Computed values

Compound & Symmetry & Case & Method & Remark & WF [eV] \\
\hline
TiPdZn2 & F-43m & (110) surface, 10.8 Å film & rMS-RPBEl & - & 4.15 \\
NbSi & P213 & (001) surface, 10.0 Å film & DFT (r2SCAN) & - & 3.98 \\
La2Au & Pnma & (001) surface, 18.8 Å film & HSE03 & - & 2.52 \\
ordered PdTeSe0.5S0.5 & P3m1 & 2D sheet, 2-layer slab & rev-vdW-DF2 & doubtful & 6.10 \\
HfNiSi2 & P4/nmm & (100) surface, 11.0 Å film & DFT (r2SCAN) & - & 4.43 \\
KSmF4 (001) surface & Pnma & film 15.3 angstroms in thickness & DFT-PBEsol & doubtful: the run may have ended in a false, metastable or unconverged electronic or spin state & 4.51 \\
ScPdIn2 (110) surface & C2/m & film 11.2 angstroms in thickness & DFT (r2SCAN) & - & 3.96 \\
YbPtGe & Pnma & (001) surface, 7.4 Å film & DFT (r2SCAN) & - & 3.06 \\